Computed values

crystal; space group; case; method; remark; result
tetragonal TaNb5Mo4Rh2; #139; -; DFT (PBEsol); -; formation energy per atom -0.21 eV atom⁻¹
cubic BaFeO3; #221; -1.2% (111) biaxial strain; HISS; without LO-TO splitting; highest optical phonon frequency at Γ 484 1/cm
RbCaSbCl6; P312; -; DFT (r2SCAN); -; lowest optical-branch frequency at the BZ center (negative for an imaginary mode) 29.80 1/cm
rhombohedral Mg3CdSe2Te2; #160; -; M06-SX; -; calculated direct band gap 2.186 eV